Computed values

compound; symmetry; system; functional; result; experimental value
defect chalcopyrite MnGa2Se4; -; -3.6% equibiaxial strain in (001); v2-sregTM; total magnetic moment per atom 0.71 μB per atom; -
stannite Cu2ZnGeS4; -; -1% equibiaxial strain in (001); HSE06; "computed direct band gap 1.752 eV; strain energy 1.194 meV per atom; average of the two in-plane principal stresses (tension taken as positive) -1.028 GPa"; unstrained Cu2ZnGeS4 (stannite, I-42m): band gap = 2.25 eV (300 K, direct)
W3TiRh2; Fmm2, no. 42; -; PET-MAD-S 1.6 (machine-learned potential); formation energy per atom -0.02 eV per atom; -
CdMg2SeTe2; C222, no. 21; -; HSE06; V/N 28.1 Å³/atom; -